Calculated properties

Crystal, Symmetry, Method, Result
LaY₂Ni₄Zn₂ intermetallic, "C2/m, monoclinic", r²SCAN, nearest-neighbour Ni–Zn distance 2.44 Å; Ni–Ni nearest-neighbor distance 2.50 Å; nearest-neighbour La–Ni distance 2.73 Å; nearest-neighbour Y–Ni distance 2.78 Å
CoRhZnAl intermetallic, "F4̄3m, cubic", r²SCAN, nearest-neighbour Co–Al distance 2.54 Å; nearest-neighbour Co–Zn distance 2.54 Å; nearest-neighbour Rh–Zn distance 2.54 Å